ScGaO3 in Cm, monoclinic was studied in DFT-PBE, where its calculated electronic band gap equals 2.74 eV.
AlGa2P3 in I-4m2 (+3% biaxial strain in the (001) plane) was studied in GW (G0W0@PBE), where its calculated electronic band gap equals 1.80 eV.
Within RPBE, InSc3N4 in P-6m2 is found to have a calculated electronic band gap of 1.44 eV.
cubic perovskite BaGeO3 in Pm-3m was studied in SCAN, where its calculated electronic band gap equals 0.00 eV.